Calculated properties

Q: What does PET-MAD-S 1.6 (machine-learned potential) give for Y$_{3}$Sc$_{4}$N$_{7}$ (R$\bar{3}$m) (R$\bar{3}$m-ordered, unlike-pair fraction 29%)?
A: The ΔE relative to the R3m configuration is 0.032 meV/atom.

Task: estimate the GGA-PBEsol result for ordered Ga$_{0.5}$Al$_{0.5}$As (Ima2).
Answer: ΔE relative to the R3m configuration 0.403 meV/atom

Q: What does GFN1-xTB (tight binding) give for ordered InP$_{0.5}$As$_{0.5}$ (P$\bar{4}$m2)?
A: The ΔE relative to the R3m configuration is -4.387 meV/atom.